Simulation summary

DFT (LDA) gives a 2D sheet of SiAsS (P-1) (2 ML) a conduction-band effective mass of 0.30 m_e. PET-MAD-S 1.6 (machine-learned potential) gives germanium incorporated on the silicon sublattice in AlSc2Si2 (C2/m) (1-in-12 replacement) a substitutional energy of 0.02 eV.